## wurtzite GaN [P63mc], Li on Ga's site next to Mn on Ga's site, charge 0, spin 1, about Cs symmetry, nucleus: Ga with 4 N at 1.92 to 2.00 Å, 3.18 Å from the atom with the most spin, mean of 2 alike
PBEsol on HSE06 geometries results
C$_Q$(⁶⁹Ga): 24.5 MHz
∫(ρ↑ − ρ↓) dV over the atom's Voronoi cell: 0.013 electrons